According to GFN1-xTB (tight binding), MgBi2Te4 (space group R-3m) has an isotropic shear modulus μ (Hill approximation) of 15.87 GPa, a Young's modulus E in the Hill approximation of 43.67 GPa, a stiffness matrix element C11 of 84.78 GPa, a stiffness matrix element C12 of 37.00 GPa, a stiffness matrix element C13 of 50.81 GPa and a stiffness matrix element C33 of 83.45 GPa.
According to PET-MAD-S 1.6 (machine-learned potential), Zn7S5Te2 (space group R3m) has an isotropic shear modulus μ (Hill approximation) of 31.29 GPa, a Young's modulus E in the Hill approximation of 80.83 GPa, a stiffness matrix element C11 of 112.7 GPa, a stiffness matrix element C12 of 42.32 GPa, a stiffness matrix element C13 of 36.99 GPa and a stiffness matrix element C33 of 124.1 GPa.
According to MACE-MPA-0 (machine-learned potential), BaCaAg2Sn2 (space group Imm2) has an isotropic shear modulus μ (Hill approximation) of 20.17 GPa, a Young's modulus E in the Hill approximation of 51.04 GPa, a Poisson's ratio (Voigt–Reuss–Hill average) of 0.265, a longitudinal acoustic velocity (polycrystalline average) of 3.193 km s⁻¹, a S-wave velocity of the polycrystalline material of 1.805 km s⁻¹ and a Debye temperature from elastic constants of 196.4 K.
According to PET-OMAD-S (machine-learned potential), CsInH4 (space group F-43m) has an isotropic shear modulus μ (Hill approximation) of 6.00 GPa, a Young's modulus E in the Hill approximation of 10.56 GPa, a stiffness matrix element C11 of 10.92 GPa, a stiffness matrix element C12 of -1.19 GPa, a stiffness matrix element C44 of 5.96 GPa and a Poisson's ratio (Voigt–Reuss–Hill average) of -0.119.